According to r2SCAN+rVV10, the reaction [C2H3O2]* + Hf(MeCp)2Me(OMe) → Me* + [C2H3O2]Hf(MeCp)2(OMe) (Hf(MeCp)2Me(OMe) = methoxo(methyl)bis(methylcyclopentadienyl)hafnium) at a full inhibitor layer of acetic acid (bound by AcOH + NH2* → C2H3O2* + NH3; 4.3 per nm²) on a-Si₃N₄ surface bearing 4.3 NH₂ groups and 4.3 NH groups per nm² (simulation cell cross-section 1.16 nm²) (remark: an unconfirmed saddle; one patch of a glass that a learned potential made; the slab has a lower form) has a Bader charge of the reacting Si atom at the transition state of 3.13 e, a Bader charge of the reacting O atom at the transition state of -1.32 e, a Bader charge of the reacting Hf atom at the transition state of 2.32 e and a Bader charge of the reacting C atom at the transition state of -0.67 e.

According to r2SCAN+rVV10, the etch step (*O)2Si(OH)2 + HCOOH(g) → (*O)Si(OCHO)(OH)2 + *OH (HCOOH breaking the Si-O back bond; once the site has reacted with 1 H2O) on OH-terminated SiO₂(101) (α-cristobalite, single silanols, 4.9 OH nm⁻²) (supercell cross-section 1.63 nm²) (remark: charges from the smooth valence density) has a Bader charge of the reacting Si atom at the transition state of 3.23 e and a Bader charge of the reacting H atom at the transition state of 0.69 e.

At the r2SCAN+rVV10 level, the reaction SiHCl(g) → SiHCl* (addition to dangling bonds; the Si atom bridges the two sites) at two neighbouring top atoms (bare C and bare C) on otherwise H-covered 4H-SiC(000-1) (0.98 nm² cell) (remark: the saddle may be that of another motion) shows a Bader charge of the reacting Si atom at the transition state of 2.13 e.